Calculated properties

Within r2SCAN, In5Mg7 (space group C2/m, monoclinic) is found to have a relative spread of the superconducting gap over the Fermi surface (r2SCAN, with any SOC correction) of 29 %, a clean-limit London penetration depth (r2SCAN, with any spin-orbit correction) of 39 nm, a ξ_clean (r²SCAN, incl. spin-orbit coupling correction, if any) of 845 nm, a λ_ep⟨(ħω)²⟩ in r²SCAN, including any correction for spin–orbit coupling of 101 meV² and an Allen–Dynes logarithmic average frequency of 8.6 meV.
Zr2BN (space group Cmcm, orthorhombic) was studied in r2SCAN, where its relative spread of the superconducting gap over the Fermi surface (r2SCAN, with any SOC correction) equals 113 %, its clean-limit London penetration depth (r2SCAN, with any spin-orbit correction) equals 62 nm, its superconducting coherence length in the clean limit equals 476 nm, its λ_ep⟨(ħω)²⟩ in r²SCAN, including any correction for spin–orbit coupling equals 740 meV² and its ω_log (r2SCAN, with any SOC correction) equals 30.2 meV.
Within r2SCAN, ZnPdHo (space group P-62m, hexagonal) is found to have a relative spread of the superconducting gap over the Fermi surface (r2SCAN, with any SOC correction) of 35 %, a clean-limit London penetration depth (r2SCAN, with any spin-orbit correction) of 65 nm, a ξ_clean (r²SCAN, incl. spin-orbit coupling correction, if any) of 151 nm, a λ_ep⟨(ħω)²⟩ in r²SCAN, including any correction for spin–orbit coupling of 85 meV² and an Allen–Dynes logarithmic average frequency of 8.9 meV.
V3GaC (space group Cmcm) was studied in r2SCAN, where its relative spread of the superconducting gap over the Fermi surface (r2SCAN, with any SOC correction) equals 96 %, its clean-limit London penetration depth (r2SCAN, with any spin-orbit correction) equals 89 nm, its ξ_clean (r²SCAN, incl. spin-orbit coupling correction, if any) equals 126 nm, its λ_ep⟨(ħω)²⟩ in r²SCAN, including any correction for spin–orbit coupling equals 445 meV² and its Allen–Dynes logarithmic average frequency equals 22.2 meV.
Nb5ZrC6 (space group C2/m, monoclinic) was studied in r2SCAN, where its relative spread of the superconducting gap over the Fermi surface (r2SCAN, with any SOC correction) equals 25 %, its clean-limit London penetration depth (r2SCAN, with any spin-orbit correction) equals 44 nm, its ξ_clean (r²SCAN, incl. spin-orbit coupling correction, if any) equals 42 nm, its λ_ep⟨(ħω)²⟩ in r²SCAN, including any correction for spin–orbit coupling equals 1304 meV² and its ω_log (r2SCAN, with any SOC correction) equals 26.6 meV.
Within r2SCAN, NiHoC2 (space group Amm2, orthorhombic) is found to have a relative spread of the superconducting gap over the Fermi surface (r2SCAN, with any SOC correction) of 41 %, a clean-limit London penetration depth (r2SCAN, with any spin-orbit correction) of 76 nm, a ξ_clean (r²SCAN, incl. spin-orbit coupling correction, if any) of 152 nm, a λ_ep⟨(ħω)²⟩ in r²SCAN, including any correction for spin–orbit coupling of 953 meV² and an ω_log (r2SCAN, with any SOC correction) of 19.4 meV.
Within r2SCAN, Nb2TiC3 (space group C2/m, monoclinic) is found to have a relative spread of the superconducting gap over the Fermi surface (r2SCAN, with any SOC correction) of 29 %, a clean-limit London penetration depth (r2SCAN, with any spin-orbit correction) of 44 nm, a ξ_clean (r²SCAN, incl. spin-orbit coupling correction, if any) of 66 nm, a λ_ep⟨(ħω)²⟩ in r²SCAN, including any correction for spin–orbit coupling of 1351 meV² and an Allen–Dynes logarithmic average frequency of 33.1 meV.
Within r2SCAN, Ni2La3B2N3 (space group I4/mmm, tetragonal) is found to have a relative spread of the superconducting gap over the Fermi surface (r2SCAN, with any SOC correction) of 69 %, a clean-limit London penetration depth (r2SCAN, with any spin-orbit correction) of 57 nm, a ξ_clean (r²SCAN, incl. spin-orbit coupling correction, if any) of 360 nm, a λ_ep⟨(ħω)²⟩ in r²SCAN, including any correction for spin–orbit coupling of 651 meV² and an ω_log (r2SCAN, with any SOC correction) of 26.7 meV.
Within r2SCAN, NbO (space group Pm-3m, cubic) is found to have a relative spread of the superconducting gap over the Fermi surface (r2SCAN, with any SOC correction) of 103 %, a clean-limit London penetration depth (r2SCAN, with any spin-orbit correction) of 45 nm, a ξ_clean (r²SCAN, incl. spin-orbit coupling correction, if any) of 242 nm, a λ_ep⟨(ħω)²⟩ in r²SCAN, including any correction for spin–orbit coupling of 476 meV² and an Allen–Dynes logarithmic average frequency of 24.8 meV.
Zr2O (space group P312, trigonal) was studied in r2SCAN, where its relative spread of the superconducting gap over the Fermi surface (r2SCAN, with any SOC correction) equals 32 %, its clean-limit London penetration depth (r2SCAN, with any spin-orbit correction) equals 117 nm, its ξ_clean (r²SCAN, incl. spin-orbit coupling correction, if any) equals 57 nm, its λ_ep⟨(ħω)²⟩ in r²SCAN, including any correction for spin–orbit coupling equals 415 meV² and its Allen–Dynes logarithmic average frequency equals 20.1 meV.
Al12Si (space group Im-3, cubic) was studied in r2SCAN, where its relative spread of the superconducting gap over the Fermi surface (r2SCAN, with any SOC correction) equals 19 %, its clean-limit London penetration depth (r2SCAN, with any spin-orbit correction) equals 31 nm, its ξ_clean (r²SCAN, incl. spin-orbit coupling correction, if any) equals 485 nm, its λ_ep⟨(ħω)²⟩ in r²SCAN, including any correction for spin–orbit coupling equals 367 meV² and its Allen–Dynes logarithmic average frequency equals 21.5 meV.
Al3Ge (space group Pm-3m) was studied in r2SCAN, where its relative spread of the superconducting gap over the Fermi surface (r2SCAN, with any SOC correction) equals 32 %, its clean-limit London penetration depth (r2SCAN, with any spin-orbit correction) equals 22 nm, its ξ_clean (r²SCAN, incl. spin-orbit coupling correction, if any) equals 129 nm, its λ⟨ω²⟩ equals 340 meV² and its ω_log (r2SCAN, with any SOC correction) equals 12.5 meV.